DFT results

| Formula | System | Functional | Q_Bader(Si), mean [e] | Q_Bader(Hf), mean [e] | Q_Bader(Zr), mean [e] | Q_Bader(Ce), mean [e] | Q_Bader(O), mean [e] |
|---|---|---|---|---|---|---|---|
| silicon- and cerium-codoped Hf₀.₅Zr₀.₅O₂, space group Pbcn (No. 60), cation-site fractions 3.12% Si and 3.12% Ce | 0 GPa, Hf₁₅Zr₁₅SiCeO₆₄ quasirandom supercell, single configuration | r2SCAN+rVV10 | 3.30 | 2.73 | 2.70 | 2.43 | -1.36 |